Computed values

## clean Ir(111), C atom (bonded to O, and to Ir of the surface) of intact adsorbed CO, at a coverage of 0.98/nm²
r²SCAN ΔSCF on r²SCAN+rVV10 geometries results
remark: not checked against measurements
C 1s core-level shift (CLS) from C bound to O in gas-phase CO after conversion to the vacuum scale by adding the adsorbate-free surface's work function: -4.66 eV
initial-state C 1s chemical shift referenced to O-bonded C in the free CO molecule, after adding the surface's pre-adsorption work function: 1.11 eV
final-state effect on the C 1s core-electron binding energy shift from C bonded to O in gaseous CO, with energy scales aligned by adding the adsorbate-free surface's work function: -5.77 eV

## clean α-Al2O3(0001), C atom (in C3H5O2; bonded to 2 O and C) of reacted EtCOOH (split into C3H5O2 (on Al) and H (on O)), at a coverage of 0.73/nm²
HSE06 ΔSCF on r²SCAN+rVV10 geometries results
remark: not checked against measurements; other products may be lower; less sure, as electrons probably drifted into a level that the hole pulls down
core-level C 1s binding-energy shift (relative to C bonded to 2 O and C in gaseous EtCOOH): -1.11 eV

## uncovered (111) face of CoSi2 with a terminal silicon–cobalt–silicon trilayer, C atom (bonded to 3 H and C; one of 3 alike) of intact adsorbed tBuNH2, at a coverage of 0.91/nm²
PBEsol ΔSCF on r²SCAN+rVV10 geometries results
remark: not checked against measurements; the hole is probably overscreened in this small cell
core-level C 1s binding-energy shift (relative to C bonded to 3 H and C in gaseous tBuNH2, after adding the adsorbate-free surface's work function): -0.20 eV

## O-covered Mo(110) (0.50 ML, threefold sites, 2×1), C atom (in C8H10O2Ru; bonded to O and Ru) of reacted tricarbonyl(2,3-dimethylbutadiene)ruthenium (split into C8H10O2Ru (on Mo and O) and CO (on Mo)), at a coverage of 0.89/nm²
RPBE ΔSCF on r²SCAN+rVV10 geometries results
remark: not checked against measurements; other products may be lower
shift in carbon 1s binding energy, after adding the work function of the surface without adsorbates, from that of carbon bonded to oxygen and ruthenium in Ru(dmbd)(CO)3 vapor: -1.55 eV

## clean monoclinic ZrO2(-111) slab, C atom (in C3H9Si; bonded to 3 H and Si; one of 3 alike) of reacted SiHMe3 (split into C3H9Si (on O) and H (on Zr)), at a coverage of 0.75/nm²
r²SCAN ΔSCF on r²SCAN+rVV10 geometries results
remark: not checked against measurements; other products may be lower
core-level C 1s binding-energy shift (relative to C bonded to 3 H and Si in gaseous SiHMe3): -0.69 eV
initial-state part of the C 1s shift (relative to C bonded to 3 H and Si in gaseous SiHMe3): 0.61 eV
final-state (screening) part of the C 1s shift (relative to C bonded to 3 H and Si in gaseous SiHMe3): -1.30 eV

## dried amorphous SiO2 surface with strained, exposed Si and a free OH density of 1.4 nm⁻², C atom (bonded to 3 H and N; one of 6 alike) of intact adsorbed HfCp(NMe2)3, at a coverage of 0.69/nm²
HSE06 ΔSCF on r²SCAN+rVV10 geometries results
remark: not checked against measurements; one small patch, and a learned potential made the glass; the surface is metastable, as it has a lower form; partly dissociated, with a bond stretched by over 18%
ΔBE(C 1s) vs. C bonded to 3 H and 1 N in HfCp(NMe2)3(g): 0.89 eV

## clean TiN(100) slab, C atom (bonded to 3 H and N; one of 8 alike) of intact adsorbed Hf(NMe2)4, at a coverage of 0.86/nm²
PBEsol ΔSCF on r²SCAN+rVV10 geometries results
remark: not checked against measurements; the hole is probably overscreened in this small cell
BE(C 1s) + Φ(adsorbate-free surface) − BE(C 1s, C bonded to 3 H and N in Hf(NMe2)4 gas): -1.61 eV

## hydrogen-passivated Si(100)-2×1 surface with a single H on every dimer atom, C atom (in C5H6F3O2; bonded to 2 C and O) of reacted trifluoroacetylacetone (enol) (turned into C5H6F3O2 (with H from the slab, on Si)), at a coverage of 0.85/nm²
r²SCAN ΔSCF on r²SCAN+rVV10 geometries results
remark: not checked against measurements; other products may be lower
core-level C 1s binding-energy shift (relative to C bonded to O and 2 C in gaseous Htfac, 1.31, 1.38 and 1.48 Å from its heavy neighbours): -2.50 eV
initial-state part of the C 1s shift (relative to C bonded to O and 2 C in gaseous Htfac, 1.31, 1.38 and 1.48 Å from its heavy neighbours): -1.33 eV
final-state (screening) part of the C 1s shift (relative to C bonded to O and 2 C in gaseous Htfac, 1.31, 1.38 and 1.48 Å from its heavy neighbours): -1.17 eV

## beta-silicon nitride (P6_3/m), nearest-neighbor C_N–C_Si pair, charge -3, on the N site with 3 Si at 1.73 to 1.74 Å, atom: C with 1 C at 1.37 Å, 1 N at 1.46 Å and 1 Si at 1.97 Å, part of the defect
HSE06 ΔSCF on r²SCAN geometries results
remark: such values missed their lab check
C 1s core-level binding energy shift relative to substitutional C on the Si site in charge state 0: -6.27 eV

## 4H-silicon carbide, Ge_Si center, 4H polytype, charge 0, on the Si site with 4 C at 1.89 to 1.90 Å, atom: C with 3 Si at 1.87 to 1.88 Å and 1 Ge at 1.96 Å, 2.0 Å from the defect
PBEsol ΔSCF on r²SCAN geometries results
remark: such values missed their lab check
C 1s core-level shift relative to the same site in the perfect crystal: 0.05 eV
ΔEB(C 1s) relative to the perfect-crystal C site average: 0.08 eV

## bare NiSi(010), in the setting Pnma, whose b is the shortest axis, C atom (bonded to 3 H and Si; one of 3 alike) of intact adsorbed SiMe3(OMe), coverage 0.89 per nm²
PBEsol ΔSCF on r²SCAN+rVV10 geometries results
remark: not checked against measurements; the thin slab distorts; the surface is metastable, as it has a lower form
core-level C 1s binding-energy shift (relative to C bonded to 3 H and Si in gaseous SiMe3(OMe), after adding the adsorbate-free surface's work function): -0.55 eV

## (-111)-oriented monoclinic HfO2 after surface hydroxylation (2.3 × 10¹⁴ terminal and 2.3 × 10¹⁴ bridging OH groups/cm²), C atom (bonded to O and Co, and to O of the surface) of intact adsorbed CoCp(CO)2, at a coverage of 0.76/nm²
r²SCAN ΔSCF on r²SCAN+rVV10 geometries results
remark: not checked against measurements; a bond of the surface opens; less sure, as electrons probably drifted into a level that the hole pulls down
core-level C 1s binding-energy shift (relative to C bonded to O and Co in gaseous CoCp(CO)2): -0.47 eV
final-state (screening) part of the C 1s shift (relative to C bonded to O and Co in gaseous CoCp(CO)2): -1.64 eV